formula & symmetry & system & theory & remark & result \\
\hline
*MoO2(HCl)NCl → *MoO2NCl + *HCl on β-Mo2N(001) (Mo/N-terminated) & - & - & rev-vdW-DF2 & this method missed its lab check; only an estimate, as no saddle converged & activation barrier from the adsorbed reactant 0.20 eV \\
methylated a-SiO2 representing SiOCH, with surface densities of 2.8 nm⁻² for Si-CH3 and 1.4 nm⁻² for OH & - & tricarbonyl(trimethylenemethane)ruthenium adsorbed on a full inhibitor layer of butanoic acid (bound by nPrCOOH + OH* → C4H7O2* + H2O; 0.7 per nm²), 1.45 nm² slab cell, gas phase at 10 Pa & transition-state theory on ωB97M-V//r²SCAN+rVV10 & not checked against measurements; one patch of a glass that a learned potential made; the slab may have a lower form; with estimated vibrations & log10 of the equilibrium fractional coverage by the intact molecule, ignoring reactions (250 °C) -8.7 \\
rhombohedral BaTiO3 & R3m & Ga_Ti center & DD-RSH-CAM & - & distance from the Ga atom to its nearest neighbour, O (charge +1) 1.85 Å; displacement of the Ga atom from the lattice site (charge +1) 0.23 Å; distance from the Ga atom to its nearest neighbour, O (charge 0) 1.96 Å; displacement of the Ga atom from the lattice site (charge 0) 0.23 Å; distance from the Ga atom to its nearest neighbour, O (charge -1) 1.98 Å; displacement of the Ga atom from the lattice site (charge -1) 0.06 Å \\
decomposition of adsorbed CH3CH(C)NC(CH3)NCH(CH)CH3 to adsorbed CH3CH(CH)NC(CH3)N and adsorbed CH3CHC on the Co(0001) surface & - & - & r²SCAN+rVV10//rev-vdW-DF2 & not checked against measurements; its magnetic state may differ from rev-vdW-DF2's & reaction energy (each species adsorbed separately) -0.90 eV \\
amorphous WO3 with 4.1 OH per nm² (a model of tungsten's native oxide) & - & reaction O-H* + Ru(EtCp)2 → O-Ru(EtCp)* + EtCpH (Ru(EtCp)2 = bis(ethylcyclopentadienyl)ruthenium) at a full inhibitor layer of butylphosphonic acid (bound by BuPO3H2 + OH* → PC4H10O3* + H2O; 1.4 per nm²), 1.46 nm² cell, gas at 10 Pa & transition-state theory on rev-vdW-DF2//r²SCAN+rVV10 & not checked against measurements; an upper limit; from a constrained structure, not a true saddle; its electronic state is in doubt; one patch of a glass that a learned potential made; with estimated vibrations & Arrhenius activation energy of the reaction from the adsorbed state (250 °C) 1.35 eV; log10 of the rate constant of the reaction from the adsorbed state in s⁻¹ (250 °C) 0.2 \\
the second transition state in the aqueous cleavage of the Si-H bond of Si(SiH3)(CH3)(OH)-H (a cluster model of silicon with carbon) by HF2⁻ & - & 3 further explicit waters, etchant at 1 mol/L, associative path; at this point: Si-H breaks and H transfer & ωB97M-V/SMD//B3LYP-D4 & - & Si-H Wiberg bond order (bond to the leaving group) 0.40; intrinsic atomic orbital charge on the central Si 1.28 e; intrinsic atomic orbital charge on the leaving H -0.32 e \\
the reaction Al(CH3)* → Al* + CH3* on Al/Rh-terminated RhAl(110) & - & - & harmonic transition-state theory on optB88-vdW//rev-vdW-DF2 & the same calculation in rev-vdW-DF2 missed its lab check on barriers & log10 of the forward rate constant in s⁻¹ (200 °C) -3.1; log10 of the forward rate constant in s⁻¹ (300 °C) -0.4; log10 of the forward rate constant in s⁻¹ (400 °C) 1.4; log10 of the backward rate constant in s⁻¹ (300 °C, per site at unit coverages) 9.2 \\
a shorted capacitor of wurtzite AlN (0001) between Pt(110) electrodes & - & 8 cation planes thick, fcc Pt strained to fit the film, abrupt single-domain model, planes counted from the interface that the polarization points away from & r²SCAN+rVV10 & not checked against measurements; an electrode reconstructed & density of states at the Fermi level in cation plane 7 0.0022 per eV per cation; density of states at the Fermi level in cation plane 8 0.0061 per eV per cation \\
ScSi & Cmcm & (021) surface, outer planes as cut: Si/Sc/Sc/Si at depths of 0.0/1.1/1.3/2.4 Å, axes: 4.0 × 9.9 × 3.7 Å & RPBE//rev-vdW-DF2 & not checked against measurements & work function 4.29 eV \\
Si–Sn bond cleavage in SiF3-SnH3 (a cluster model of SiGeSn) by HF in aqueous solution & - & explicit solvation by 3 further H2O, 1 mol dm⁻³ etchant, by an associative mechanism & PBE0-D3(BJ)/SMD//B3LYP-D4 & this method missed its lab check & Gibbs energy barrier at 25 °C (largest rise from the reactants or any minimum reached first) 57.4 kJ/mol; log10 of the Eyring rate per bond in s⁻¹ (25 °C, 1 mol/L of etchant) 2.7 \\
self-trapped holes (a peroxide at charge +2) in amorphous In-Ga oxide (In:Ga = 2:1) & - & on atoms within a few Å of an O site at the top of the valence band, originally bonded to In at 2.02 Å, In at 2.07 Å, In at 2.14 Å, Fermi level at the conduction band minimum, against the perfect film & r2SCAN meta-GGA & a learned potential made the glass; not checked against measurements, and a related check on crystals missed; a single hole may be bound too weakly; one site in one model & formation energy (charge +1) 1.48 eV \\
interstitial H in amorphous In-Zn-O with an In/Zn atomic ratio of 1/1 & - & mean over sites, EF = E_CBM, vs. ½H2 & DD-PBE0 & a learned potential made the glass; not checked against measurements & formation energy (charge +1) -0.77 eV \\
EtCp-covered CoSi(100) with Co/Si termination & - & in-plane cell area 1.56 nm² & rev-vdW-DF2 & - & work function (0.6 per nm²) 4.41 eV; mean Bader charge per adsorbate (0.6 per nm²) -0.59 e; work function (1.3 per nm²) 4.16 eV; mean Bader charge per adsorbate (1.3 per nm²) -0.63 e; work function (1.9 per nm²) 4.06 eV; mean Bader charge per adsorbate (1.9 per nm²) -0.65 e \\
free-standing (100) slab of monoclinic (P21/c) Hf0.5Zr0.5O2 with 6 cation layers & - & Hf and Zr ordered on alternate planes, bare 1×2 slab & HSE06 on r²SCAN+rVV10 geometries & not checked against measurements; the k-mesh can miss a band edge & electron affinity (from the bulk band edge, mean of both faces) 3.22 eV \\
c-Si & - & Al_Si–Fe_i pair, charge +1, spin 2, about Cs symmetry, nucleus: Al with 4 Si at 2.37 to 2.51 Å and 1 Fe at 2.45 Å, part of the defect, 2.45 Å from the atom with the most spin & DD-PBE0 on HSE06 geometries & the isotropic part lacks core polarization & isotropic ²⁷Al hyperfine coupling a -4.63 MHz; axial ²⁷Al hyperfine coupling b (A∥ = a + 2b) 1.42 MHz \\
4H-SiC (P63mc) with As on 2.08% of the Si sites (1.0×10²¹ cm⁻³) & - & periodic array of neutral dopants, site beside 4 C (quasi-cubic), at the undoped r2SCAN lattice, site symmetry 3m, no spin-orbit coupling & r2SCAN meta-GGA & the same calculation in HSE06 missed its lab check; another form is close in energy, and other methods may prefer it & optical effective mass along c (undoped host with as many electrons in rigid bands) 0.613 m_e; optical effective mass perpendicular to c (undoped host with as many electrons in rigid bands) 0.374 m_e \\
zinc-blende SiGe & - & C_Si–V_Si pair, an ordered alloy, charge +1, spin 1/2, about Cs symmetry, nucleus: Ge with 1 C at 2.07 Å and 2 Si at 2.47 Å, with the most spin & PBEsol on HSE06 geometries & sensitive to the k-mesh & net spin on the atom (in its Voronoi cell) 0.235 electrons \\
Ir(111), with a quarter layer of O in fcc hollows (2×2) & - & surface Ir atom (bonded to 9 Ir, and to C of the adsorbate; 1.1 Å below the adsorbate-free surface's top heavy atom) beside the adsorbed product of the step Ru(EtCp)2 → C14H17Ru* + H* (Ru(EtCp)2 dissociates at a C-H bond of an ethyl's CH3), coverage 0.98 per nm² & r²SCAN+rVV10 & the product may have lower forms & shortest bond length Ir-Ir 2.69 Å; longest bond length Ir-Ir 2.79 Å; bond length Ir-C (to the adsorbate) 2.11 Å \\
amorphous InGaZnO4 (cooled at 3 K/ps) & - & O atom (bonded to 1 In, 1 Ga and 1 Zn; 3.73 Å from the defect) at interstitial H (charge -1; as H on metal; nearest metals Zn at 1.6 Å, Ga at 2.0 Å, Zn at 2.2 Å, Zn at 2.8 Å and Ga at 2.9 Å) & LAK on r²SCAN geometries & such values missed their lab check; a learned potential made the glass; usually not the lowest form at this charge & quadrupole coupling C_Q of ¹⁷O 4.18 MHz \\
gas-phase dissociative electron attachment e⁻ + Rh(cod) → Rh⁻ + cod & - & cod: 1,5-cyclooctadiene & PBE0-D3(BJ)//ωB97X-D3(BJ) & not checked against measurements; an atom's spin-orbit lowering may be too small & thermochemical threshold energy at 0 K 1.91 eV \\
Zr on free-standing divacancy graphene & - & - & rev-vdW-DF2 on r²SCAN+rVV10 geometries & not checked against measurements; leaving the opening costs more & barrier to pass through the sheet from where it lands 2.35 eV \\
NiI adsorbed on the Si-terminated NiSi2(111) surface & - & - & RPBE//rev-vdW-DF2 & the same calculation in rev-vdW-DF2 missed its lab check & formation energy (against Ni(s), HI(g) and H2(g)) -1.47 eV \\
carbon-doped oxide (SiCOH) with one CH3 for every three Si (amorphous Si30C10O55H30 model) & - & reaction Si-O + HCl → Si-Cl + H-O of one molecule with one Si-O bond, one bond chosen as representative, 1.63 Å long, coordination 3 O + 1 C at the attacked Si and 2 Si at the leaving O, angle at that O 144° & transition-state theory on r²SCAN+rVV10 & not checked against measurements; the glass is a bond-switching model; the highest of 2 saddles; no tunnelling or back reaction & log10 of the prefactor in s⁻¹ (including the zero-point term, 25 °C) 11.6; log10 of the rate constant in s⁻¹ (once the molecule is beside the bond, 400 °C) 2.0; log10 of the rate per bond in s⁻¹ (in equilibrium with the gas at 1 bar, 400 °C) -7.9; log10 of the prefactor in s⁻¹ (including the zero-point term, 400 °C) 12.2; log10 of the rate constant in s⁻¹ (once the molecule is beside the bond, 900 °C) 6.6; log10 of the rate per bond in s⁻¹ (in equilibrium with the gas at 1 bar, 900 °C) -2.1 \\
gas-phase dissociation NbMe4 → NbMe3 + CH3 & - & - & ωB97M-V//ωB97X-D3(BJ) & not checked against measurements & bond dissociation energy at 0 K 2.92 eV \\